compound	space group	system	theory	D(E) averaged from about 0.2 eV below to about 0.2 eV above E_F [states/eV per atom]	mean carrier speed at the Fermi energy [10⁵ m/s]	Drude plasma energy ħω_p averaged over directions [eV]	product of resistivity and electron mean free path, averaged over directions [10⁻¹⁶ Ω m²]
Rh3Al	Pm-3m, #221	keeping the Rh3Ga lattice	r2SCAN meta-GGA	0.867	3.482	5.383	8.077